Calculated properties

With BEEF-vdW on rescaled rev-vdW-DF2 geometries, we obtain for H in place of one Ni atom 2.1 Å below the Al/Ni-terminated NiAl(110) surface (H sits at the side of the vacancy, whose formation is included) (remark: the same calculation in rev-vdW-DF2 missed its lab check on pure metals) a substitution energy (H taken from gaseous ½ H2, Ni returned to ferromagnetic solid Ni) of 1.66 eV and a segregation energy (from the like site 4.2 Å deep, negative if this site is favored) of -0.06 eV. With BEEF-vdW on rescaled rev-vdW-DF2 geometries, we obtain for a δ-Ni$_{2}$Si(100) slab with one atom of its terminating Ni plane replaced by In (indexed with b < a < c, In off-site after relaxation) (remark: the same calculation in rev-vdW-DF2 missed its lab check on pure metals; the clean slab may be magnetic) a substitution energy (In taken from gaseous InH3 minus 3/2 H2, Ni returned to ferromagnetic solid Ni) of -2.29 eV. Calculations on substitutional B at the Cu site 1.0 Å below the Al-terminated θ-CuAl$_{2}$(001) surface with r²SCAN+rVV10 on rescaled rev-vdW-DF2 geometries (remark: the same calculation in rev-vdW-DF2 missed its lab check on pure metals) yield a substitution energy (B taken from gaseous BH3 minus 3/2 H2, Cu returned to solid Cu) of 0.02 eV and a segregation energy (from the like site 3.5 Å deep, negative if this site is favored) of -0.43 eV. With RPBE on rescaled rev-vdW-DF2 geometries, we obtain for a single substitutional Mo impurity in the surface plane of Ru(0001) (remark: the same calculation in rev-vdW-DF2 missed its lab check on pure metals) a substitution energy (Mo taken from solid Mo, Ru returned to solid Ru) of -0.25 eV and a segregation energy (from the like site 4.2 Å deep, negative if this site is favored) of -0.04 eV. Calculations on O in place of one Ru atom 1.3 Å below the Al-terminated RuAl(100) surface (O relaxes off the site) with BEEF-vdW on rescaled rev-vdW-DF2 geometries (remark: the same calculation in rev-vdW-DF2 missed its lab check on pure metals) yield a substitution energy (O taken from gaseous H2O minus H2, Ru returned to solid Ru) of -0.15 eV and a segregation energy (from the like site 4.3 Å deep, negative if this site is favored) of -2.54 eV. With BEEF-vdW on rescaled rev-vdW-DF2 geometries, we obtain for substitutional Cu at the Mo site 0.1 Å below the Mo/Si-terminated (110) surface of tetragonal MoSi$_{2}$ (remark: the same calculation in rev-vdW-DF2 missed its lab check on pure metals) a substitution energy (Cu taken from solid Cu, Mo returned to solid Mo) of 0.51 eV and a segregation energy (from the like site 4.6 Å deep, negative if this site is favored) of -2.72 eV. With RPBE on rescaled rev-vdW-DF2 geometries, we obtain for Ta in place of one Al atom 4.1 Å below the Al/Co-terminated CoAl(110) surface (remark: the same calculation in rev-vdW-DF2 missed its lab check on pure metals) a substitution energy (Ta taken from solid Ta, Al returned to solid Al) of 0.62 eV. With RPBE on r²SCAN geometries, we obtain for Mo_Ti in a-Ti$_{47}$N$_{33}$O$_{20}$ (avg. over sites) (remark: not checked against measurements; a learned potential made the glass) a substitution energy (against bulk Mo and bulk Ti) of 2.30 eV. With r²SCAN+rVV10 on rescaled rev-vdW-DF2 geometries, we obtain for Cl in place of one Mo atom in the top plane of the Mo(111) surface (Cl relaxes off the site) (remark: the same calculation in rev-vdW-DF2 missed its lab check on pure metals; run without spin, though it may be magnetic; metastable, as the impurity lies lower away from the site) a substitution energy (Cl taken from gaseous HCl minus ½ H2, Mo returned to solid Mo) of -1.30 eV and a segregation energy (from the like site 5.2 Å deep, negative if this site is favored) of -5.68 eV. With RPBE on rescaled rev-vdW-DF2 geometries, we obtain for Ti in place of one Si atom in the top plane of the Co/Si-terminated CoSi2(110) surface (remark: the same calculation in rev-vdW-DF2 missed its lab check on pure metals) a substitution energy (Ti taken from solid Ti, Si returned to solid Si) of 0.04 eV and a segregation energy (from the like site 3.8 Å deep, negative if this site is favored) of 0.31 eV. With DFT (r2SCAN), we obtain for La_Ta in a-Ru$_{50}$Ta$_{50}$ (avg. over sites) (remark: not checked against measurements; a learned potential made the glass; only 2 sites gave a value) a substitution energy (against bulk La and bulk Ta) of 2.07 eV. With PBEsol on r²SCAN geometries, we obtain for Cu_Ta in a-TaB$_{2}$ (avg. over sites) (remark: not checked against measurements; a learned potential made the glass) a substitution energy (against bulk Cu and bulk Ta) of 2.15 eV. Calculations on a single substitutional O impurity in the surface plane of Rh(100) (O does not stay on-site when relaxed) with rev-vdW-DF2 (remark: this method missed its lab check on pure metals) yield a substitution energy (O taken from gaseous H2O minus H2, Rh returned to solid Rh) of 0.75 eV and a segregation energy (from the like site 3.7 Å deep, negative if this site is favored) of -2.97 eV. With RPBE on rescaled rev-vdW-DF2 geometries, we obtain for one Ni atom replacing one Si atom 3.1 Å under the Si-terminated (111) face of TiSi$_{2}$ in the C54 structure (a < b < c setting) (remark: the same calculation in rev-vdW-DF2 missed its lab check on pure metals; the clean surface is partly reconstructed; run without spin, though it may be magnetic) a substitution energy (Ni taken from ferromagnetic solid Ni, Si returned to solid Si) of 0.33 eV and a segregation energy (from the like site 4.4 Å deep, negative if this site is favored) of -0.26 eV. With RPBE on rescaled rev-vdW-DF2 geometries, we obtain for O in place of one Si atom 4.2 Å below the Si-terminated TaSi2(10-12) surface (O relaxes off the site) (remark: the same calculation in rev-vdW-DF2 missed its lab check on pure metals) a substitution energy (O taken from gaseous H2O minus H2, Si returned to solid Si) of 3.04 eV. Calculations on As in place of one Sc atom 4.9 Å below the Al/Sc-terminated Al3Sc(111) surface (As relaxes off the site) with RPBE on rescaled rev-vdW-DF2 geometries (remark: the same calculation in rev-vdW-DF2 missed its lab check on pure metals) yield a substitution energy (As taken from gaseous AsH3 minus 3/2 H2, Sc returned to solid Sc) of 2.46 eV. Calculations on substitutional S at the Rh site 2.3 Å below the Al/Rh-terminated RhAl(110) surface (S does not stay on-site when relaxed) with BEEF-vdW on rescaled rev-vdW-DF2 geometries (remark: the same calculation in rev-vdW-DF2 missed its lab check on pure metals) yield a substitution energy (S taken from gaseous H2S minus H2, Rh returned to solid Rh) of 3.10 eV and a segregation energy (from the like site 4.3 Å deep, negative if this site is favored) of -0.77 eV. With rev-vdW-DF2, we obtain for one N-for-Si substitution 2.7 Å deep in IrSi(011) with Si termination (indexed with b < a < c, N off-site after relaxation) (remark: this method missed its lab check on pure metals) a substitution energy (N taken from gaseous NH3 minus 3/2 H2, Si returned to solid Si) of 4.31 eV and a segregation energy (from the like site 4.5 Å deep, negative if this site is favored) of -0.78 eV. With r²SCAN+rVV10 on rescaled rev-vdW-DF2 geometries, we obtain for Si-doped Ir(100) (one substitutional dopant, site 1.8 Å below the surface) (remark: the same calculation in rev-vdW-DF2 missed its lab check on pure metals; the real surface reconstructs, unlike this one) a substitution energy (Si taken from solid Si, Ir returned to solid Ir) of -0.58 eV and a segregation energy (from the like site 3.8 Å deep, negative if this site is favored) of -0.34 eV. With BEEF-vdW on rescaled rev-vdW-DF2 geometries, we obtain for Ge in place of one Al atom 2.7 Å below the Al-terminated γ-TiAl(110) surface (indices of the four-atom cell) (remark: the same calculation in rev-vdW-DF2 missed its lab check on pure metals) a substitution energy (Ge taken from solid Ge, Al returned to solid Al) of -0.09 eV and a segregation energy (from the like site 5.5 Å deep, negative if this site is favored) of 0.05 eV. Calculations on Si-terminated NbSi$_{2}$(10$\bar{1}$2) with one Nb atom 0.7 Å below the surface replaced by Ta with rev-vdW-DF2 (remark: this method missed its lab check on pure metals) yield a substitution energy (Ta taken from solid Ta, Nb returned to solid Nb) of 0.27 eV and a segregation energy (from the like site 4.1 Å deep, negative if this site is favored) of 0.05 eV. Calculations on Si_Ru in a-Ru$_{37}$Ta$_{37}$N$_{26}$ (avg. over sites) with DFT (r2SCAN) (remark: not checked against measurements; a learned potential made the glass; only 2 sites gave a value) yield a substitution energy (against bulk Si and bulk Ru) of -0.36 eV. Calculations on Mo in place of one Ni atom 1.6 Å below the Ni/Si-terminated NiSi(010) surface (axes b < a < c) with BEEF-vdW on rescaled rev-vdW-DF2 geometries (remark: the same calculation in rev-vdW-DF2 missed its lab check on pure metals) yield a substitution energy (Mo taken from solid Mo, Ni returned to ferromagnetic solid Ni) of 1.00 eV and a segregation energy (from the like site 5.0 Å deep, negative if this site is favored) of -0.56 eV. Calculations on Si-terminated Mo$_{3}$Si(110) with one Mo atom 2.4 Å below the surface replaced by Ti with r²SCAN+rVV10 on rescaled rev-vdW-DF2 geometries (remark: the same calculation in rev-vdW-DF2 missed its lab check on pure metals) yield a substitution energy (Ti taken from solid Ti, Mo returned to solid Mo) of -0.69 eV and a segregation energy (from the like site 4.1 Å deep, negative if this site is favored) of 0.18 eV. With RPBE on rescaled rev-vdW-DF2 geometries, we obtain for substitutional Nb at the Si site 3.0 Å below the Co/Si-terminated CoSi(100) surface (remark: the same calculation in rev-vdW-DF2 missed its lab check on pure metals; the clean slab may be magnetic) a substitution energy (Nb taken from solid Nb, Si returned to solid Si) of 1.28 eV. Calculations on Cu_Zr in a-Ru$_{50}$Zr$_{50}$ (avg. over sites) with RPBE on r²SCAN geometries (remark: not checked against measurements; a learned potential made the glass; only 1 site gave a value) yield a substitution energy (against bulk Cu and bulk Zr) of 1.65 eV. Calculations on In_Si in NiSi$_{2}$(111) (Si-terminated, top-plane site) with rev-vdW-DF2 (remark: this method missed its lab check on pure metals) yield a substitution energy (In taken from gaseous InH3 minus 3/2 H2, Si returned to solid Si) of -2.26 eV and a segregation energy (from the like site 4.6 Å deep, negative if this site is favored) of -1.02 eV. With DFT (r2SCAN), we obtain for Mo_Ni in a-Ni$_{60}$Nb$_{40}$ (avg. over sites) (remark: not checked against measurements; a learned potential made the glass; only 2 sites gave a value) a substitution energy (against bulk Mo and bulk Ni) of 1.09 eV. Calculations on Pt-doped Pd(111) (one substitutional dopant, site 2.3 Å below the surface) with r²SCAN+rVV10 on rescaled rev-vdW-DF2 geometries (remark: the same calculation in rev-vdW-DF2 missed its lab check on pure metals) yield a substitution energy (Pt taken from solid Pt, Pd returned to solid Pd) of -0.08 eV and a segregation energy (from the like site 4.5 Å deep, negative if this site is favored) of 0.04 eV. With r²SCAN+rVV10 on rescaled rev-vdW-DF2 geometries, we obtain for Al-terminated Al$_{3}$Ti(110) with one Ti atom 4.0 Å below the surface replaced by N (N does not stay on-site when relaxed) (remark: the same calculation in rev-vdW-DF2 missed its lab check on pure metals) a substitution energy (N taken from gaseous NH3 minus 3/2 H2, Ti returned to solid Ti) of 2.47 eV. With r²SCAN+rVV10 on rescaled rev-vdW-DF2 geometries, we obtain for B_Si in ZrSi$_{2}$(021) (Si-terminated, top-plane site) (axes c < a < b) (remark: the same calculation in rev-vdW-DF2 missed its lab check on pure metals) a substitution energy (B taken from gaseous BH3 minus 3/2 H2, Si returned to solid Si) of 0.20 eV and a segregation energy (from the like site 5.6 Å deep, negative if this site is favored) of 0.68 eV. Calculations on W_Pd in a-Pd$_{80}$Si$_{20}$ (avg. over sites) with RPBE on r²SCAN geometries (remark: not checked against measurements; a learned potential made the glass) yield a substitution energy (against bulk W and bulk Pd) of 1.54 eV.